DFT results

K interstitial in a-ZrSiO$_4$, charge q = +1, E$_F$ − E$_{VBM}$ = E$_g$/2, mean of the per-cell minimum-energy sites by PBEsol on r2SCAN geometries (remark: not checked against measurements; a learned potential made the glass) -> solution energy relative to bulk K -2.95 eV, solution energy relative to a free potassium atom -3.88 eV
a free-standing (100) film of 6 cation layers cut from antipolar orthorhombic (Pbca) Hf0.5Zr0.5O2, indexed on a 10.0 × 5.2 × 5.1 Å cell, Hf and Zr in alternate planes, with 4 H2O taken up on each face per 27 Å² cell by r2SCAN+rVV10 (remark: not checked against measurements) -> mean cation–anion bond length in cation layer 1 (numbered from the surface, average of the two faces) 2.131 Å, mean cation–anion bond length in cation layer 2 (numbered from the surface, average of the two faces) 2.142 Å, mean cation–anion bond length in cation layer 3 (numbered from the surface, average of the two faces) 2.141 Å
gaseous BCl3(NCMe), name: (acetonitrile)trichloroboron by ωB97M-V//ωB97X-D3(BJ) -> C(2p) character of the attached electron's orbital at the anion's equilibrium geometry 41 %, N(2p) character of the attached electron's orbital at the anion's equilibrium geometry 31 %, C(2s) character of the attached electron's orbital at the anion's equilibrium geometry 11 %, H(1s) character of the attached electron's orbital at the anion's equilibrium geometry 5 %, residual weight of the relaxed anion's extra-electron orbital after projecting out the occupied free-atom shells 8 %, rms radius of the added electron's orbital at the anion equilibrium geometry 1.7 Å
hydroxylated α-cristobalite SiO$_2$(101) (single silanols, 4.9 OH/nm²), C atom (in C4H11N2, which has no bond to the surface; bonded to 3 H and N; one of 2 alike) of reacted N,N'-dimethylacetamidine (turned into C4H11N2 (with H from the slab, with no bond to the surface)), θ = 0.61 nm⁻² by PBEsol ΔSCF on r2SCAN+rVV10 geometries (remark: not checked against measurements; other products may be lower) -> core-level C 1s binding-energy shift (relative to C bonded to 3 H and N in gaseous HMe-amd, 1.45 Å from its heavy neighbour) 0.52 eV
a free-standing (100) film of 6 cation layers cut from non-polar orthorhombic (Pbcn) ZrO2, indexed on a 5.0 × 5.6 × 5.2 Å cell, in-plane lattice relaxed, with areas as cut, bare by r2SCAN+rVV10 (remark: not checked against measurements; the Pbcn crystal isn't quite a minimum; the film left that phase as it relaxed, and what it became depends on the search; the k-mesh can miss a band edge) -> ionization potential (IP) at the face with the higher vacuum level 7.57 eV, ionization potential (IP) at the face with the lower vacuum level 7.32 eV, electron affinity (E$_{vac}$ − E$_C$), higher-E$_{vac}$ face 3.79 eV, electron affinity (EA) on the lower-vacuum-level side 3.53 eV, calculated energy gap (counting any surface states) 3.78 eV
reaction Ni(tmeda)* → Ni(CH3N(CH3)CH2CHN(CH3)CH3)* + H* on Ni-terminated δ-Ni2Si(100) (axes b < a < c), tmeda: tetramethylethylenediamine by rev-vdW-DF2 (remark: this method puts whole depositions too far uphill) -> Δ$_r$E for separately adsorbed species 0.33 eV
amorphous phase of In-Ga-Zn-O with 1:2:1 cation stoichiometry, O atom (bonded to 1 In, 1 Ga and 1 Zn; 2.75 Å from the defect) at interstitial H (charge -1; as H on metal; nearest metals Zn at 1.6 Å, Ga at 1.8 Å, In at 3.1 Å, Ga at 3.2 Å and Ga at 3.2 Å) by r²SCAN (remark: such values missed their lab check; a learned potential made the glass; usually not the lowest form at this charge) -> ¹⁷O quadrupolar coupling constant C_Q -4.28 MHz, electric-field-gradient (EFG) asymmetry η 0.89
Te⁺ + H dissociation channel of isolated TeH⁺ by ωB97M-V//ωB97X-D3(BJ) (remark: not checked against measurements) -> dissociation energy D_0 2.66 eV
HF$_2$⁻-induced rupture of the Si–C bond of Si(OH)$_3$-CH$_2$SiH$_3$ (a molecular model of SiC or SiCO) in aqueous media, no further explicit waters, etchant at 1 mol/L, associative path by ωB97M-V/C-PCM//B3LYP-D4 (remark: this method missed its lab check; B3LYP-D4 and ωB97M-V disagree, so the saddle may be misplaced; with so few waters the separated reactants lie too high, so the etchant seems too reactive) -> Gibbs free energy of activation ΔG‡ at 25 °C for the greatest climb from the reactants or any previously reached minimum 124.1 kJ mol⁻¹, log10 of the Eyring rate constant per bond (s⁻¹) at 25 °C and 1 M etchant -8.9
the aqueous cleavage of the Sn-O bond of Sn(OH)2F-OSn(OH)3 (a cluster model of SnO2) by HF, 3 further explicit waters, etchant at 1 mol/L, a path on which the metal first binds the new group by ωB97M-V/C-PCM//B3LYP-D4 (remark: this method missed its lab check; rough, as its top isn't a saddle; the metal has fewer neighbors than in many solids, so may react far more easily than its film; the metal may hold too few waters; ωB97M-V's barriers on metals are below measured ones; forms with a further bridge, which can be much lower, were left out) -> Gibbs free energy of activation ΔG‡ at 25 °C for the greatest climb from the reactants or any previously reached minimum 71.0 kJ mol⁻¹, log10 of the Eyring rate constant per bond (s⁻¹) at 25 °C and 1 M etchant 0.3
diamond cubic Si (Fd-3m), Ge on Si's site next to interstitial Cr, charge +1, spin 5/2, about C2v symmetry by HSE -> net spin magnetization summed over all Cr sites 3.98 electrons, net spin magnetization summed over all Ge sites 0.05 electrons, net spin magnetization summed over all Si sites 0.97 electrons
NH$_2$/NH-terminated amorphous Si$_3$N$_4$ (4.3 NH$_2$/nm², 4.3 NH/nm²), reaction N-[C2H6ClSi]* + HfCl4 → N-HfCl3* + [C2H6ClSi]Cl at a full inhibitor layer of dichlorodimethylsilane (bound by SiMe2Cl2 + H* → SiC2H6Cl* + HCl; 2.6 per nm²), supercell area 1.16 nm², p$_{gas}$ = 10 Pa by transition-state theory on ωB97M-V//r2SCAN+rVV10 (remark: not checked against measurements; a higher saddle may lie on the way; its edge-sharing tetrahedra may be unusually reactive; one patch of a glass that a learned potential made; the slab has a lower form; with estimated vibrations) -> decadic logarithm of the rate coefficient in s⁻¹ for reaction out of the adsorbed state at 250 °C -15.7
SbH$_3$ adsorbed on the hydroxylated α-Al$_2$O$_3$ (0001) surface (15.3 bridging OH nm⁻²), intact molecule, surface coverage 0.73 nm^-2 by rev-vdW-DF2//r2SCAN+rVV10 (remark: not checked against measurements) -> ΔE$_{ads}$ (negative means binding) -0.37 eV
an isolated pair of neutral Ne and Pd atoms, lowest electronic state found, head-on collision, by centre-of-mass energy by scalar-relativistic LDA (remark: not checked against measurements) -> classical turning point at 1000 eV 0.4837 Å, classical turning point at 3000 eV 0.3173 Å
4H-carborundum, vacancy-phosphorus pair (Va$_\text{C}$–P$_\text{C}$), 4H polytype, charge +2, spin 1/2, on the quasi-cubic site of C and the quasi-cubic site of C, about C1 symmetry, nucleus: Si with 2 C at 1.87 Å, 1 P at 2.21 Å and 1 Si at 2.63 Å, 3.23 Å from the atom with the most spin by HSE -> atomic spin population (Voronoi partitioning) 0.127 electrons, PAW-sphere s spin population of the atom 0.018 electrons, integrated p spin density inside the atomic PAW sphere 0.036 electrons, N$_d$↑ − N$_d$↓ in the atom's PAW sphere 0.013 electrons
wurtzite Al0.67Sc0.33N with Be on 8.33% of the cation sites and O on 8.33% of the anion sites, stress-free, one quasi-random Al28Sc16Be4N44O4 cell by GGA-PBEsol (remark: the same calculation in r2SCAN+rVV10 missed its lab check) -> ε$_∞$ perpendicular to c 5.25, high-frequency dielectric constant parallel to the c axis 5.62
the gas-phase ion-pair formation e⁻ + AlH2I → AlHI⁺ + H⁻ + e⁻ by B2GP-PLYP-D3(BJ)//ωB97X-D3(BJ) (remark: not checked against measurements) -> thermodynamic threshold (T = 0 K) 9.96 eV
Nb (Im-3m), r2SCAN structure by LAK -> Fermi velocity averaged over the Fermi surface 6.90 ×10⁵ m/s
dicopper oxide (Pn$\bar{3}$m), tantalum on the copper site by r²SCAN (remark: the spin is unsure) -> number of unpaired electrons in the +3 charge state 1, number of unpaired electrons in the 0 charge state 2, number of unpaired electrons in the -1 charge state 1, number of unpaired electrons in the -2 charge state 0.0, Ta site-projected magnetic moment inside the PAW augmentation sphere, defect charge +3 0.27 μ_B, Ta site-projected magnetic moment inside the PAW augmentation sphere, defect charge 0 0.66 μ_B
GaF$_3$ (bulk) (R-3c), etch reaction GaF3(s) + 2 HCOOH(g) → GaF(HCOO)2(g) + 2 HF(g) by ωB97M-V//r2SCAN+rVV10 (remark: only r2SCAN+rVV10 has a lab check's verdict) -> overall energy of reaction per atom etched 2.19 eV
RhH(PF$_3$)$_3$* → RhH(PF$_3$)$_2$* + PF$_3$* over the Si-terminated (011) facet of RhSi (MnP-type structure, b < a < c) by rev-vdW-DF2 -> transition-state Rh–P bond length for the bond being broken 3.63 Å, modulus of the imaginary harmonic frequency of the transition structure on a rigid slab 47 cm-1, net charge on the adsorbate at the saddle point (Bader partitioning) -0.42 e, zero-point vibrational energy correction to the forward reaction barrier -0.02 eV
the gas-phase dissociative ionization e⁻ + TaHF4 → TaHF3 + F⁺ + 2 e⁻ by PBE0-D3(BJ)//ωB97X-D3(BJ) (remark: not checked against measurements) -> thermodynamic threshold (T = 0 K) 23.37 eV
clean TiN(100), reaction Si(nPr)Cl3 → Si(nPr)Cl2* + Cl* (Si(nPr)Cl3 = trichloro(propyl)silane), supercell area 1.16 nm², p$_{gas}$ = 10 Pa by transition-state theory on r2SCAN+rVV10 (remark: this method missed its lab check on sticking probabilities) -> Arrhenius activation energy of the reaction from the adsorbed state at 250 °C 0.16 eV, log10 of the prefactor of the reaction from the adsorbed state in s⁻¹ at 250 °C 13.0, decadic logarithm of the rate coefficient in s⁻¹ for reaction out of the adsorbed state at 250 °C 11.5, log10(k$_{rev}$/s⁻¹) at 250 °C 9.0, log10 of the forward rate per site in s⁻¹ at 250 °C, ignoring the reverse reaction 4.2
amorphous phase of In-Ga-Zn-O with 2:2:1 cation stoichiometry, O atom (bonded to 3 Ga at 1.88 to 1.98 Å), quenched structure 2, no defects by r²SCAN (remark: such values missed their lab check; a learned potential made the glass) -> ¹⁷O quadrupolar coupling constant C_Q 4.69 MHz, electric-field-gradient (EFG) asymmetry η 0.40